{"compound": "V_O + F near the interface of a-Al2O3 on a-InGaZn4O7", "system": "z = 0.7 Å into amorphous Al2O3, with z = 0 at interface 1", "method": "r2SCAN", "remark": "one site in one model; includes a wider rearrangement of the stack; not checked against measurements", "binding energy (positive if bound) relative to a free F atom (charge +1 before and after) [eV]": 6.86}
{"compound": "copper", "space_group": "Fm-3m", "system": "vacancy-mediated jump of one Nb solute atom into an adjacent vacant Cu site, jump distance 2.53 Å, fractional displacement (0, 0.5, 0.5)", "method": "RPBE + a wind-force scattering model", "remark": "the same calculation in r2SCAN missed its lab check; may depend on the cell's size", "electron-wind coefficient K, the wind's effective charge times the resistivity (negative if pushed along the electron flow) (current along the jump) [μΩ cm]": -715}
{"compound": "pair of neutral N and Hg atoms in vacuum", "system": "lowest state found, E(AB) − E(A) − E(B)", "method": "scalar-relativistic PBE0", "remark": "not checked against measurements", "interaction energy (0.5 Å apart) [eV]": 882.4, "interaction energy (0.6 Å apart) [eV]": 488.9, "interaction energy (0.7 Å apart) [eV]": 278.9, "interaction energy (0.8 Å apart) [eV]": 164.7, "interaction energy (0.9 Å apart) [eV]": 100.1, "interaction energy (1 Å apart) [eV]": 61.86}
{"compound": "GaN (wurtzite), Zn content 8.33% and Ti content 8.33% of cation sites", "system": "(0001) film, in-plane biaxial strain -2%, a single quasi-random Ga40Zn4Ti4N48 configuration", "method": "r2SCAN+rVV10", "remark": "not checked against measurements", "longitudinal sound speed along c at open circuit [km/s]": 8.15}
{"compound": "α-cobalt", "system": "Mn_Co", "method": "RPBE", "remark": "this method missed its lab check", "relaxation volume [Å³]": 0.5, "slope of the formation energy with tensile biaxial strain in the (001) plane [meV/%]": -27, "slope of the formation energy with tensile strain under uniaxial stress along [100] [meV/%]": -8}
{"compound": "amorphous mixed oxide of indium, gallium and zinc in the atomic proportions 1:1:4", "system": "O atom (bonded to 1 In and 3 Zn at 1.94 to 2.13 Å), defect-free quenched configuration #1", "method": "r2SCAN", "remark": "such values missed their lab check; a learned potential made the glass", "quadrupole coupling C_Q of ¹⁷O [MHz]": 3.72, "field-gradient asymmetry η": 0.35}
{"compound": "monolayer MoS2, with one top S in 16 missing", "system": "etch step SOCl2(g) → Cl (on 3 Mo) + SOCl (near the surface, with no covalent bond to it) (SOCl2 breaking its S-Cl bond), 1.40 nm² cell", "method": "r2SCAN+rVV10", "change in the cell's outward dipole (at the transition state, from the surface before the step) [e Å]": 0.02}
{"compound": "a parallel bilayer of MoSe2 on WSe2 in AbA BcB stacking", "system": "sites lettered from the bottom, anions in capitals, strained to a common lattice, in an applied vertical field D/ε0, positive upward, atoms held fixed, steps are vacuum above minus below, without the applied field's own drop", "method": "r2SCAN+rVV10", "remark": "not checked against measurements", "electrostatic potential step at -2 V/nm [mV]": -2303.7, "electrostatic potential step at -1 V/nm [mV]": -1193.1, "electrostatic potential step at -0.4 V/nm [mV]": -526.8, "electrostatic potential step at 0 V/nm [mV]": -83.0, "electrostatic potential step at 0.4 V/nm [mV]": 360.9, "electrostatic potential step at 1 V/nm [mV]": 1026.7}
{"compound": "fcc Rh bicrystal with an asymmetric 52.2° Σ75 boundary (3 -4 0)∥(2 -11 10) and interstitial C at the boundary", "system": "position 3 in the MLIP stability order of 141 sites (most stable = 1), coverage of 0.92 solute atoms per nm²", "method": "r2SCAN", "remark": "not checked against measurements", "segregation energy from its most stable site in bulk Rh (negative if bound) [eV]": -0.76}
{"compound": "interstitial H in amorphous InGaZnO4 (cooling rate of 270 × 10¹² K/s)", "system": "averaged over 5 sites with the hydroxyl O coordinated by 1 In and 2 Zn, EF at the CBM, referenced to ½H2", "method": "HSE06", "remark": "a learned potential made the glass; not checked against measurements", "formation energy (charge +1) [eV]": -0.82}
{"compound": "tetragonal (P42/nmc) HfO2 with N on 3.12% of the anion sites and compensating vacancies on 1.56% of the O sites", "system": "clamped to the polar phase's (001) plane at +2% biaxial strain, in its own lowest orientation, Hf32O61N2 cell", "method": "LDA", "remark": "not checked against measurements; the tetragonal cell is distorted, and is tetragonal only on average", "shortest edge of the pseudocubic cell [Å]": 4.973, "middle edge of the pseudocubic cell [Å]": 5.079, "longest edge of the pseudocubic cell [Å]": 5.282}
{"compound": "anatase TiO2 co-doped with 2 Sb on Ti and 2 N on O sites per 8 formula units", "system": "lowest arrangement found, stress-free, space group Pm, the ideal anatase cell's axes a ≤ b, single domain at 0 K and fixed strain", "method": "PBEsol", "remark": "the same calculation in r2SCAN+rVV10 missed its lab check; functionals disagree on whether it's polar; the cell is polar, so this may be a frozen ferroelectric's response", "permittivity between fields of ±1 MV/cm (along b)": 81.9, "polarization induced by 1 MV/cm (along b, in the stiffer sense) [μC/cm²]": 6.38, "energy density stored at 1 MV/cm (along b, in the stiffer sense) [J/cm³]": 2.34, "polarization induced by 1 MV/cm (along b, in the softer sense) [μC/cm²]": 7.95, "energy density stored at 1 MV/cm (along b, in the softer sense) [J/cm³]": 2.45}
{"compound": "monoclinic hafnia", "space_group": "P2_1/c", "system": "Te_O, O sublattice position coordinated by 4 Hf atoms, mean separation 2.20 Å, total spin magnetization 1 μB (charge state +3), 0 μB (charge state +2), metastable state of the +2 defect", "method": "DD-r2SCAN", "remark": "it has rearranged away from the named sites; one charge is never the lowest (negative U); the host also self-traps holes; such values missed their lab check", "vertical emission energy if radiative (hole capture at charge +2) [eV]": 1.59, "vertical photoionization energy (hole release from charge +3) [eV]": 4.21}
{"compound": "bare monoclinic-phase ZrO2 (-111) substrate", "system": "C atom (in C2H3O2; bonded to 3 H and C) of reacted acetic acid (split into C2H3O2 (on Zr) and H (on O)), surface coverage 0.75 nm⁻²", "method": "r2SCAN ΔSCF on r2SCAN+rVV10 geometries", "remark": "its lab check passed, but had no case like this; other products may be lower", "core-level C 1s binding energy (from the vacuum level of the adsorbate-free surface, calibrated to one measured line) [eV]": 290.70}
{"compound": "one Mo atom on a free-standing 1H-WSe2 sheet with an isolated W vacancy", "method": "RPBE on r2SCAN+rVV10 geometries", "remark": "not checked against measurements; a trap on the path costs more to leave; from below, a trap on the path costs more to leave; leaving the opening costs more", "barrier to pass through the sheet from where it lands (from above) [eV]": 0.03, "barrier to pass through the sheet from where it lands (from below) [eV]": 0.03}
{"compound": "interstitial H in amorphous In-Ga-Zn oxide (In:Ga:Zn = 4:1:1)", "system": "Fermi level at the conduction band minimum, against ½H2", "method": "r2SCAN", "remark": "a learned potential made the glass; the activation energy is too high, to judge by measurements", "standard deviation over samples of the lowest formation energy plus long-range migration barrier (charge +1) [eV]": 0.07}
{"compound": "aluminum antimonide", "system": "P_Sb, neutral charge state", "method": "r2SCAN", "displacement of P from the lattice site [Å]": 0.00}
{"compound": "bond scission in CH3NCH* giving CH3N* and CH* on the Si-terminated (111) facet of CoSi2 bearing 13.5 Si adatoms per nm²", "system": "slab cell with a surface area of 1.12 nm²", "method": "harmonic transition-state theory on rev-vdW-DF2", "remark": "this method missed its lab check on clean surfaces' barriers; the surface itself rearranges", "log10 of the forward rate constant in s⁻¹ (200 °C)": 0.3, "log10 of the forward rate constant in s⁻¹ (300 °C)": 2.5, "log10 of the forward rate constant in s⁻¹ (400 °C)": 4.1, "log10 of the backward rate constant in s⁻¹ (300 °C, per site at unit coverages)": -4.7}
{"compound": "p(2×2) asymmetric-dimer model of clean Si(100)", "system": "one impact of a neutral 25 eV Ar atom, projectile launched perpendicular to the surface, aimed to miss top-layer silicon by 1.79 Å and silicon 1.4 Å deep by 0.84 Å, 0 K substrate, depths taken from the highest host atom, negative above it", "method": "r2SCAN molecular dynamics", "remark": "one trajectory, not a mean", "depth of the projectile (at 1.2 fs) [Å]": -3.32, "depth of the projectile (at 7.1 fs) [Å]": -2.67, "depth of the projectile (at 13 fs) [Å]": -2.02, "depth of the projectile (at 19.1 fs) [Å]": -1.37, "depth of the projectile (at 25.4 fs) [Å]": -0.73, "depth of the projectile (at 32.3 fs) [Å]": -0.10}
{"compound": "aluminum nitride", "system": "Al_N, charge +1, spin 3/2, about C3v symmetry, nucleus: Al with 4 N at 1.85 to 1.95 Å and 1 Al at 2.61 Å, 4.58 Å from the atom with the most spin, mean of 3 alike", "method": "DD-PBE0 on HSE06 geometries", "remark": "the isotropic part lacks core polarization", "isotropic ²⁷Al hyperfine coupling a [MHz]": 5.44, "axial ²⁷Al hyperfine coupling b (A∥ = a + 2b) [MHz]": 0.72}
{"compound": "gaseous Te(OiPr)2", "method": "PBE0-D3(BJ)", "dipole moment [D]": 0.17, "HOMO energy [eV]": -5.97, "calculated HOMO-LUMO gap [eV]": 4.70, "zero-point energy [kJ/mol]": 514.9, "standard entropy at 298 K [J/(mol K)]": 461, "harmonic wavenumber of the strongest infrared band [cm-1]": 1140}
{"compound": "amorphous mixed oxide of indium, gallium and zinc in the atomic proportions 2:2:1", "system": "O atom (neighbours Ga at 1.86 Å (which has 4 O), Zn at 2.01 Å (4 O), In at 2.11 Å (6 O)), defect-free, melt-quenched sample 2, broadened by 1 eV, energy scale aligned to the experimental peak of ZnO", "method": "r2SCAN with a full core hole", "remark": "not checked against measurements; a learned potential made the glass", "peak cross-section of the O K-edge absorption (1st of 3 peaks) [Mb]": 1.00, "peak cross-section of the O K-edge absorption (2nd of 3 peaks) [Mb]": 0.90, "peak cross-section of the O K-edge absorption (3rd of 3 peaks) [Mb]": 0.74}
{"compound": "CH3NH on the mixed aluminum/cobalt-terminated CoAl (110) surface", "method": "optB88-vdW//rev-vdW-DF2", "remark": "the same calculation in rev-vdW-DF2 missed its lab check", "formation energy (against CH4(g), NH3(g) and H2(g)) [eV]": 0.25}
{"compound": "oxygen vacancy in amorphous In–Ga–O (In:Ga = 1:5)", "system": "S5 (180-atom structural model)", "method": "HSE06", "remark": "a learned potential made the glass; not checked against measurements; the RPA puts such levels lower in energy; corrected for the glass's own relaxation", "transition level below conduction band (+2/0, between each charge's most stable site) [eV]": 0.21}
{"compound": "Cu substituted at the Ru position in non-crystalline Ru37Ta37N26", "system": "average over sites", "method": "PBEsol on r2SCAN geometries", "remark": "not checked against measurements; a learned potential made the glass; only 2 sites gave a value; sites were chosen for an easy hop of the host's atom", "barrier to hop into a neighbouring Ru vacancy [eV]": 0.78}
{"compound": "polar orthorhombic (Pca21) HfO2 with Sc on 6.25% of the cation sites and Ta on 6.25% of the cation sites", "system": "zero external stress, random alloy modelled by one Hf28Sc2Ta2O64 SQS", "method": "PBEsol", "mean static permittivity (at fixed strain)": 22.9, "static permittivity along the long axis a (at fixed strain)": 20.5, "static permittivity along b (at fixed strain)": 25.4, "static permittivity along the polar axis c (at fixed strain)": 22.8}
{"compound": "pair of neutral Zr and Os atoms in vacuum", "system": "lowest state found, E(AB) − E(A) − E(B)", "method": "scalar-relativistic r2SCAN", "remark": "not checked against measurements", "interaction energy (0.8 Å apart) [eV]": 626.1, "interaction energy (0.9 Å apart) [eV]": 372.0, "interaction energy (1 Å apart) [eV]": 221.8}
{"compound": "dissociative attachment process e + BF2(OH) → F⁻ + BF(OH) in the gas phase", "method": "B2GP-PLYP-D3(BJ)//ωB97X-D3(BJ)", "remark": "not checked against measurements", "thermochemical threshold energy at 0 K [eV]": 3.84}
{"compound": "hydroxylated α-cristobalite SiO2(101) with 4.9 single silanols per nm²", "system": "etch step (*NH)(*O)2SiF + HCl(g) → (*O)2SiClF···*NH2 (HCl adding across the Si-N back bond; NH in place of one of the site's O neighbours), 1.63 nm² slab cell", "method": "transition-state theory on ωB97M-V//r2SCAN+rVV10 with a CCSD(T) cluster correction", "remark": "r2SCAN+rVV10 missed its lab check on barriers", "log10 of the rate of crossing the barrier in s⁻¹ (from the gas at 1 Torr, per free site, 25 °C)": -9.3, "log10 of the rate of crossing the barrier in s⁻¹ (from the gas at 1 Torr, per free site, 250 °C)": -4.4, "log10 of the rate of crossing the barrier in s⁻¹ (from the gas at 1 Torr, per free site, 600 °C)": -1.7, "log10 of the rate constant of crossing the barrier in s⁻¹ (from the adsorbed state, 25 °C)": -4.2, "log10 of the rate constant of crossing the barrier in s⁻¹ (from the adsorbed state, 250 °C)": 2.6, "log10 of the rate constant of crossing the barrier in s⁻¹ (from the adsorbed state, 600 °C)": 6.1}
{"compound": "free-standing (101) slab of tetragonal (P42/nmc) Hf0.5Zr0.5O2 with 2 cation layers", "system": "indices based on a 3.6 × 3.6 × 5.2 Å unit cell, layered Hf/Zr ordering, 4 adsorbed H2O per face, 45 Å² surface cell", "method": "HSE06 on r2SCAN+rVV10 geometries", "remark": "not checked against measurements", "energy relative to the bulk monoclinic (P21/c) phase and free H2O at 0 K [meV per cation]": -28.6, "energy of the crystal that it was cut from relative to the bulk monoclinic (P21/c) phase [meV per cation]": 124.8}
{"compound": "Al-substituting Cl at the [001] symmetric tilt Σ5 (310) grain boundary in CsCl-type RuAl", "system": "substitutional at an Al site 3.2 Å from the GB plane, one solute per 0.84 nm²", "method": "r2SCAN", "remark": "not checked against measurements", "segregation energy from a substitutional site in bulk RuAl (negative if bound) [eV]": -0.22}
{"compound": "O dangling bond (backed by one Si) with added H near the interface of SiO2 on Si0.75Ge0.25(110) strained to Si", "system": "z = 5.8 Å into amorphous SiO2, with z = 0 at interface 1", "method": "HSE06", "remark": "one site in one model", "net spin moment (charge state 0) [μB]": 0.00}